DFT results

orthorhombic Sr3Al2P4 (No. 58) was studied in HSE06, where its calculated Eg (direct) equals 1.47 eV and its calculated electronic band gap Eg with SOC included equals 1.47 eV.